According to PBEsol, GaRb₂H₅ [I4mm, tetragonal] (remark: without LO-TO splitting) has an ω_max(Γ) of 1696 cm-1.
According to PBEsol, Al6PAs2Sb3 [P3m1] has a θ_D^el of 327.3 K.
At the rMGGAC level, CrRb₂F₅ [P4/mmm, tetragonal] (+4.5% biaxial strain parallel to (001)) shows a net magnetization of 0.00 μ_B/atom.
At the vdW-DF3-opt2 level, Sn3SiGe4 [Cm] (+1.5% uniaxial strain along [001]) shows a D(E) averaged from about 0.2 eV below to about 0.2 eV above E_F of 0.106 states/eV per atom.
According to PBEsol, Cu2HgSnTe4 [I-42m] (+1.5% biaxial strain in the (001) plane) has an energy difference ΔE with respect to the unstrained lattice of 2.166 meV atom⁻¹ and an average in-plane stress (tensile positive) of 0.783 GPa.
According to PBEsol, V₃NbC₄ [Pmmm, orthorhombic] has a θ_D^el of 907.2 K.
According to r2SCAN, Ag₅Mg [F4̄3m, cubic] has a frequency of the lowest Γ-point optical mode (negative values denote imaginary frequencies) of -40.22 cm-1.
At the PET-OMAD-S (machine-learned potential) level, HfGe [Fm3̄m, cubic] shows a polycrystalline longitudinal sound velocity of 4.327 km/s, a shear sound speed (polycrystalline) of 2.371 km/s and a θ_D^el of 293.4 K.
At the PBEsol level, Co₅NbTi₄ [P4/mmm, tetragonal] shows a net magnetization of 0.18 μ_B/atom.
According to HSE06, AlGaIn₃N₅ [Cm, monoclinic] has a heat of formation of -0.31 eV/atom.
At the PBEsol level, HgCd₃SeTe₃ [Amm2, orthorhombic] (remark: without LO-TO splitting) shows an ω_max(Γ) of 164 cm-1.
According to PBEsol, Al₃AgCu₂ [P4/mmm, tetragonal] has a volume per atom of 14.1 Å^3/atom.
At the r2SCAN level, MnZrCa₂O₆ [Fm3̄m, cubic] (remark: not the ground state) shows a heat of formation of -3.03 eV/atom.
At the HISS+SOC level, Ta₆Te₃S [Amm2, orthorhombic] shows a calculated bandgap energy of 0.00 eV.
At the PBEsol level, CSi₃ [P2/m, monoclinic] shows a D(E) averaged from about 0.2 eV below to about 0.2 eV above E_F of 0.195 states/eV per atom.
According to LDA, RuBr₃ [C2/m, monoclinic] has a net magnetization of 0.25 μ_B/atom.
At the SevenNet-0 (machine-learned potential) level, Al₃N₂P [P3m1, trigonal] shows a G_VRH of 53.36 GPa, an isotropic Young's modulus in the Voigt–Reuss–Hill (VRH) scheme of 141.3 GPa, a C11 of 180.1 GPa, a C12 of 78.59 GPa, a C13 of 108.4 GPa and a C33 of 320.1 GPa.
According to PBEsol, CoNi2Cu3Zn3Al3 [Cmm2] has a volume per atom of 12.0 Å^3/atom.
At the rSCAN level, InPdTiMg [F4̄3m, cubic] shows a heat of formation of -0.37 eV/atom.
According to HSE06, Hf2CTe [R-3m] has a calculated bandgap energy of 0.00 eV.
At the mBEEF level, AlLa₃O [Pm3̄m, cubic] shows a D(E) averaged from about 0.2 eV below to about 0.2 eV above E_F of 0.605 states/eV per atom.
At the SCAN level, HfTiZnIn [P4mm] shows a calculated bandgap energy of 0.00 eV.
According to revTPSS, BaAs₂N [C2/m, monoclinic] has a D(E) averaged from about 0.2 eV below to about 0.2 eV above E_F of 0.083 states/eV per atom.
At the PET-MAD-S 1.6 (machine-learned potential) level, AgYTeSe [Cmm2, orthorhombic] shows a compression modulus of 48 GPa.
At the SevenNet-l3i5 (machine-learned potential) level, W₃VCN₃ [P3m1, trigonal] shows a heat of formation of -0.32 eV/atom.
At the PET-OMAD-S (machine-learned potential) level, Cu₃Ti [P4/mmm, tetragonal] shows a heat of formation of -0.03 eV/atom.
According to PBEsol+D3, CdSb₂ [P3̄m1, trigonal] has a D(E) averaged from about 0.2 eV below to about 0.2 eV above E_F of 0.409 states/eV per atom and a mean magnitude of the group velocity on the Fermi surface of 8.884 10⁵ m/s.
At the LDA level, ZnIr₂Sc₃ [P4/mmm, tetragonal] shows a volume per atom of 16.3 Å^3/atom.
At the HISS+SOC level, Ca₂RbO₆At [R3̄, rhombohedral] shows a frequency of the lowest Γ-point optical mode (negative values denote imaginary frequencies) of 65.17 cm-1.
According to LDA (VWN), CaCuAl [P-6m2] has a D(E) averaged from about 0.2 eV below to about 0.2 eV above E_F of 0.629 states/eV per atom and a mean magnitude of the group velocity on the Fermi surface of 6.291 10⁵ m/s.
According to LAK, Pt₂Nb₃V₃ [R32, rhombohedral] (lattice parameters set to Ta₃Nb₃Pt₂ values) has a D(E) averaged from about 0.2 eV below to about 0.2 eV above E_F of 0.821 states/eV per atom, a spin polarization near the Fermi level of 31.11 % and a highest spin magnetic moment among all atomic sites of 1.377 Bohr magnetons.
At the evGW0@r2SCAN level, Mg₆GeO₈ [Fm3̄m, cubic] (under 3 GPa pressure) shows a calculated minimum direct band gap of 7.610 eV.